DFT results

At the TASK level, interstitial C near the interface of SiO2 on 4H-SiC(11-20) (0.9 Å into the amorphous SiO2 from interface 1, bonded to 1 C + 2 Si at charge +2, bonded to 1 C + 2 Si at charge -2) (remark: one site in one model; one charge is only metastable; its depth differs with its charge; the same calculation in HSE06 missed its lab check) shows a (+2/+1) charge transition level above the VBM of 4H-SiC of -0.01 eV.